Simulation summary

Formula, Space group, System, Theory, Remark, Work function Φ [eV]
Ca2PdAl3, P63/mmc, "(10-10) surface, 4.8 Å film", HSE03, -, 3.17
Au₄Al, "Cmmm, #65", "(010) surface, film thickness 19.5 Å", MS-B86bl, -, 4.90
RhIr₂Te₆, "C2/m, #12", "(100) surface, film thickness 10.0 Å", TASK, -, 4.65
Mg₂Y₃Sc, "P4/mmm, #123", "(101) surface, film thickness 3.5 Å", v2-sregTM, -, 3.24
MgRuGa₂, "P2₁/c, #14", "(010) surface, film thickness 3.7 Å", LDA, -, 3.84
Pd₂Al, -, "(001)-oriented film, ~15 Å thick, outermost Pd replaced by Ag", HSE, doubtful, 4.28
Ti₆ZnAs₂, "P-62m, #189", "(10-10) surface, film thickness 17.8 Å", GGA-PBEsol, -, 3.89
AgCu₂Sn₄, -, "(10-11)-oriented film, thickness t ≈ 7 Å (ordered-cell indices), In substitution at the outermost Sn sites", r²SCAN, -, 4.08
CaYPt₂, "Fm-3m, #225", "(110) surface, film thickness 4.9 Å", optB88-vdW, doubtful, 2.48
Rh₃Ni₄, -, "(001)-oriented film, ~12 Å thick ({100} of the parent cubic lattice), outermost Rh replaced by Co", GGA-PBEsol, -, 4.71
TbScGe, -, "(001)-oriented film, ~8 Å thick, outermost Tb replaced by Lu", HSE, -, 2.50
Y₃AuAl₃Si₂, "P-62m, #189", "(10-10) surface, film thickness 12.0 Å", HSE, -, 2.84
CoSn₄, "Ccce, #68", "(010) surface, film thickness 23.0 Å", LDA, -, 4.44
CaCoMnGe₂, "I-4m2, #119", "(100) surface, film thickness 7.9 Å", HSE, doubtful, 3.91
CuAl₈, -, "(100)-oriented film, t_film ≈ 8 Å, surface ∥ parent {110}_cubic", r²SCAN, -, 3.86
ScGe₂, "Cmcm, #63", "(001) surface, film thickness 3.8 Å", r2SCAN+SOC, -, 3.80